Calculated properties

* Ca5MgTe4S2 (space group C2/m): HSE06 (remark: doubtful: it includes the strain energy of another functional's geometry) formation energy -1.79 eV/atom
* ordered LiIn2BiSe0.5S1.5 (space group C2, #5): PET-OMAD-S (machine-learned potential) bulk modulus 35 GPa
* alpha-triphosphorus pentanitride (space group C2/c, #15), As on the N site (As_N) (site 2 of 3), 1 in 20: r2SCAN0 calculated widest gap near the Fermi level 4.330 eV, calculated gap between filled and empty levels 4.330 eV; vs measured: P3N5 (amorphous): optical gap 5.1 eV (film, approximate value)
* ZrTi4Fe5 (space group P4/mmm), (110) surface, 8.4 Å film: EAM (force field) surface energy 1.92 J/m2
* ordered Hf0.5Ti0.5Se2 (space group P2/m, #10), Ta on the Ti site (Ta_Ti), 1 in 4: r2SCAN+D3(BJ) substitution energy 1.22 eV
* CdS (space group P42/mnm), (001) surface, 10.4 Å film: BEEF-vdW ionization energy 6.14 eV; vs measured: CdS (P63mc): ionisation energy 7.21 eV
* ordered LaGa0.5Al2.5 (space group Amm2, #38), (010) surface, 6.6 Å film: r2SCAN+SOC density of states within about 0.2 eV of the Fermi level 0.774 states/eV per atom
* Sc4BiTe2Se (space group I4/mmm, #139): r²SCAN density 6.050 g/cm³, mean distance to the nearest neighbour 2.833 Å, lattice constant a 5.831 Å, lattice constant c 11.67 Å, mean distance from Te to its 6 nearest neighbours 2.922 Å, mean distance from Se to its 6 nearest neighbours 2.842 Å